## WSTe, neutral V_S in a sheet, 36-atom host supercell
hybrid DFT (HSE06) results
calculated widest gap near the Fermi level: 1.385 eV
calculated gap between filled and empty levels: 1.385 eV

## rhombohedral KRhTe2 [R-3m, #166], neutral O_i, 28-site supercell, all Δμ = 0 relative to the elemental phases
WC results
remark: doubtful: it includes the strain energy of another functional's geometry
formation energy: -2.00 eV

## monoclinic InGa6P3Sb4 [Cm, #8], neutral Ga_Sb (site 3 of 4), 42-site supercell, all Δμ = 0 relative to the elemental phases
DFT-PBEsol results
remark: doubtful
formation energy: 0.89 eV

## monoclinic MoGaO3 [C2/c, #15]
DFT (LDA) results
remark: not the ground state
calculated band gap: 0.00 eV